Simulation summary

| crystal | space group | functional | remark | result |
|---|---|---|---|---|
| MnFe2In3 | P4/mmm | PET-OMat-S (machine-learned potential) | not the ground state | average volume per atom 16.9 Å³/atom |
| YScGa6 | P4/mmm | DFT-r2SCAN | - | formation enthalpy -0.53 eV/atom |